Computed values

MgZn4O5 in R3m (-0.5% biaxial strain in the (0001) plane) was studied in DFT (PBEsol), where its hole mass (harmonic mean over directions) equals 0.552 m_e, its energy relative to the unstrained cell equals 0.440 meV/atom and its mean in-plane stress, positive in tension equals -1.250 GPa.
Within r2SCAN meta-GGA, thortveitite-type magnesium pyroarsenate is found to have a hole mass (harmonic mean over directions) of 1.387 m_e.
AuHO in Aem2, No. 39 ((100) biaxial strain, ε = -1.6%) was studied in optB86b-vdW (remark: doubtful: the gap is so narrow that the bands may be inverted), where its hole mass (harmonic mean over directions) equals 0.464 m_e.
WMoS3Se in P3m1, No. 156 ((0001) biaxial strain, ε = +1%) was studied in rev-vdW-DF2, where its hole mass (harmonic mean over directions) equals 0.741 m_e, its energy relative to the unstrained cell equals 2.833 meV/atom and its mean in-plane stress, positive in tension equals 2.567 GPa.
ordered Al0.75In0.25N in Pm-3m, No. 221 (-3% strain along the [110] axis, no transverse cell relaxation) was studied in DFT-LDA (remark: doubtful), where its hole mass (harmonic mean over directions) equals 0.405 m_e.
PbSnTi2O6 in P4/mmm was studied in mBJ, where its hole mass (harmonic mean over directions) equals 0.446 m_e.
MgZn2O3 in Cm was studied in revPBE, where its hole mass (harmonic mean over directions) equals 0.727 m_e.
SnHg2Zn2S5 in Imm2 was studied in r2SCAN meta-GGA, where its hole mass (harmonic mean over directions) equals 1.469 m_e.